SnCd3Se3Te (Pm) (on the lattice of SnGe3Se3Te) was studied in rev-vdW-DF2, where its mean nearest-neighbor separation equals 2.793 Å and its mean distance d<sub>avg</sub> of the 3 nearest atoms from the Cd site equals 2.842 Å. Within r2SCAN meta-GGA, monoclinic MgZn<sub>3</sub>O<sub>4</sub> (Cm) (sheared by +5.4% between the [010] and [100] axes) is found to have a mean nearest-neighbor separation of 1.967 Å, a shortest Zn–neighbor distance in the first coordination shell of 1.970 Å and a longest center-to-vertex distance in the Zn coordination polyhedron of 1.995 Å.